* ordered Hf0.75Zr0.25O2 (I-42m), Nb atom occupying a Hf lattice site, position 2a, x/a = 0, y/b = 0, z/c = 0: hybrid DFT (HSE06) zero phonon line (hole capture at charge 0) 3.89 eV, relaxation energy (hole capture at charge 0) 1.12 eV, mean phonon energy (hole capture at charge 0) 70 meV, lower bound on the Huang Rhys factor (hole capture at charge 0) 16.0, classical barrier to nonradiative capture (hole capture at charge 0) 1.73 eV, emission peak if radiative (hole capture at charge 0) 2.78 eV
* Y3ONS2 (C2/m), O vacancy defect: r2SCAN with HSE06 band edges (remark: further charges may be stable) zero phonon line (hole capture at charge +1) 1.97 eV, relaxation energy (hole capture at charge +1) 0.72 eV, mean phonon energy (hole capture at charge +1) 41 meV, lower bound on the Huang Rhys factor (hole capture at charge +1) 17.8, classical barrier to nonradiative capture (hole capture at charge +1) 0.54 eV, emission peak if radiative (hole capture at charge +1) 1.25 eV
* ordered Hg0.5Cd0.5O (C2/m), Hg antisite on the Cd site: DD-RSH-CAM (remark: The perfect crystal gains by a distortion that a defect or a carrier set off in another calculation, so it is probably unstable at 0 K, and these numbers are for the undistorted form) zero phonon line (electron capture at charge +1) 2.08 eV, relaxation energy (electron capture at charge +1) 0.55 eV, mean phonon energy (electron capture at charge +1) 54 meV, lower bound on the Huang Rhys factor (electron capture at charge +1) 10.1, classical barrier to nonradiative capture (electron capture at charge +1) 1.07 eV, emission peak if radiative (electron capture at charge +1) 1.53 eV
* alpha-As2Se3, As antisite on the Se site, 4e (0.13, 0.62, 0.6): hybrid DFT (HSE06) (remark: further charges may be stable) zero phonon line (hole capture at charge -1) 1.07 eV, relaxation energy (hole capture at charge -1) 0.35 eV, mean phonon energy (hole capture at charge -1) 16 meV, lower bound on the Huang Rhys factor (hole capture at charge -1) 22.0, classical barrier to nonradiative capture (hole capture at charge -1) 0.37 eV, emission peak if radiative (hole capture at charge -1) 0.72 eV
* MgO, S atom occupying an O lattice site: hybrid DFT (HSE06) (remark: further charges may be stable) zero phonon line (electron capture at charge +1) 5.89 eV, relaxation energy (electron capture at charge +1) 0.95 eV, mean phonon energy (electron capture at charge +1) 73 meV, lower bound on the Huang Rhys factor (electron capture at charge +1) 13.1, classical barrier to nonradiative capture (electron capture at charge +1) 6.42 eV, emission peak if radiative (electron capture at charge +1) 4.94 eV
* ZnTe (P63mc), Sb on Te's site, site 2b at 1/3 2/3 0.47: r2SCAN+rVV10 with HSE06 band edges zero phonon line (electron capture at charge 0) 1.86 eV, relaxation energy (electron capture at charge 0) 0.13 eV, mean phonon energy (electron capture at charge 0) 22 meV, lower bound on the Huang Rhys factor (electron capture at charge 0) 5.7, classical barrier to nonradiative capture (electron capture at charge 0) 6.02 eV, emission peak if radiative (electron capture at charge 0) 1.74 eV
* LiHo3Ge2O8F2 (C2/c), Cl on O's site, site 8f at 0.16 0.43 0.37: r2SCAN with HSE06 band edges zero phonon line (hole capture at charge -1) 3.87 eV, relaxation energy (hole capture at charge -1) 1.57 eV, mean phonon energy (hole capture at charge -1) 49 meV, lower bound on the Huang Rhys factor (hole capture at charge -1) 32.2, classical barrier to nonradiative capture (hole capture at charge -1) 0.84 eV, emission peak if radiative (hole capture at charge -1) 2.30 eV
* ordered Hg0.25Zn0.75Se (Pmn2_1), Zn vacancy defect, position 2a, x/a = 0, y/b = 0.83, z/c = 0.49: r2SCAN+rVV10 with HSE06 band edges zero phonon line (electron capture at charge 0) 0.88 eV, relaxation energy (electron capture at charge 0) 1.38 eV, mean phonon energy (electron capture at charge 0) 14 meV, lower bound on the Huang Rhys factor (electron capture at charge 0) 101.9, classical barrier to nonradiative capture (electron capture at charge 0) 0.04 eV
* Rb2In2(Te4O10)(TeO3)2 (P-1), N atom occupying an O lattice site, Wyckoff position 2i (0.23, 0.57, 0.73): r2SCAN with HSE06 band edges zero phonon line (electron capture at charge 0) 2.91 eV, relaxation energy (electron capture at charge 0) 1.09 eV, mean phonon energy (electron capture at charge 0) 48 meV, lower bound on the Huang Rhys factor (electron capture at charge 0) 22.9, classical barrier to nonradiative capture (electron capture at charge 0) 0.76 eV, emission peak if radiative (electron capture at charge 0) 1.82 eV
* In3AsSe3 (Cm), Sb atom occupying a Se lattice site, position 2a, x/a = 0.68, y/b = 0, z/c = 0.53: r2SCAN+rVV10 with HSE06 band edges (remark: further charges may be stable) zero phonon line (electron capture at charge 0) 0.42 eV, relaxation energy (electron capture at charge 0) 0.50 eV, mean phonon energy (electron capture at charge 0) 16 meV, lower bound on the Huang Rhys factor (electron capture at charge 0) 30.9, classical barrier to nonradiative capture (electron capture at charge 0) 0.00 eV
* Rb2Te3 (Pnma), As atom occupying a Te lattice site, Wyckoff 4c, x = 0.38, y = 0.25, z = 0.17: r2SCAN+rVV10 with HSE06 band edges zero phonon line (hole capture at charge -1) 0.99 eV, relaxation energy (hole capture at charge -1) 0.26 eV, mean phonon energy (hole capture at charge -1) 13 meV, lower bound on the Huang Rhys factor (hole capture at charge -1) 19.4, classical barrier to nonradiative capture (hole capture at charge -1) 0.53 eV, emission peak if radiative (hole capture at charge -1) 0.74 eV
* Si2(CN2)N2 (Aea2), Ti atom occupying a C lattice site: r2SCAN with HSE06 band edges zero phonon line (electron capture at charge +1) 4.14 eV, relaxation energy (electron capture at charge +1) 1.06 eV, mean phonon energy (electron capture at charge +1) 66 meV, classical barrier to nonradiative capture (electron capture at charge +1) 2.24 eV, emission peak if radiative (electron capture at charge +1) 3.08 eV, emission width at 300 K (electron capture at charge +1) 0.67 eV